Calculated properties

At the r2SCAN level, TaPt3 (space group Pm-3m) ((110) biaxial strain, ε = +2%) (remark: doubtful) shows a strain energy per atom of 13.95 meV atom⁻¹.
According to GW (G₀W₀@r2SCAN), ordered Al2Se2Te0.5S0.5 (space group Pmm2) ((100) biaxial strain, ε = -3%) has a calculated minimum direct band gap of 3.636 eV.